Simulation summary

When the reactant complex of the gas-phase abstraction Pt(CH3)3Cp + F → Pt(CH2)(CH3)2Cp + HF (doublet) is calculated with r2SCAN-D4//ωB97X-D3(BJ) (remark: not checked against measurements), the enthalpy relative to the separated reactants at 298 K is -207.6 kJ mol⁻¹.
We ran HSE06 hybrid DFT on the hydrogen-scandium pair (H_i–Sc_Hf) in baddeleyite-type hafnium dioxide (charge -1, spin 1/2, about C1 symmetry, nucleus: O with 4 Hf at 2.11 to 2.28 Å, 2.19 Å from the atom with the most spin) (remark: this charge is never the stable one) and found that its p-orbital spin population in the atom's PAW sphere is 0.027 electrons.
When gaseous MoOCl(OH) (name: chloro(hydroxo)oxomolybdenum) is calculated with binary-encounter-Bethe (BEB) theory on G0W0 levels//ωB97X-D3(BJ) (remark: not checked against measurements), the Maxwellian electron-impact ionization rate coefficient at Te = 2 eV is 2.8e-16 m³/s, the Maxwellian electron-impact ionization rate coefficient at Te = 3 eV is 2.3e-15 m³/s, the Maxwellian electron-impact ionization rate coefficient at Te = 5 eV is 1.5e-14 m³/s and the Maxwellian electron-impact ionization rate coefficient at Te = 10 eV is 8.1e-14 m³/s.
When a surface Si atom (bonded to 3 Si, and to F of the adsorbate; 2.8 Å below the adsorbate-free surface's top heavy atom) beside reacted ClF3 (split into Cl (on Si) and 3 × F (on Si)) on F-covered Si(100)-p(2×1) with all dimers doubly occupied (one F per dimer Si) (coverage 0.85 per nm²) is calculated with r2SCAN ΔSCF on r2SCAN+rVV10 geometries (remark: other products may be lower), the BE(Si 2p3/2) relative to E_vac of the surface prior to adsorption (single-line experimental calibration) is 106.59 eV, the silicon 2p3/2 core-electron binding energy shift (ΔCEBE) from the same level in the substrate is 1.05 eV, the Si 2p3/2 XPS shift due to initial-state effects, measured from the substrate's own peak is 0.68 eV and the ΔBE_final(Si 2p3/2) vs. substrate peak is 0.37 eV.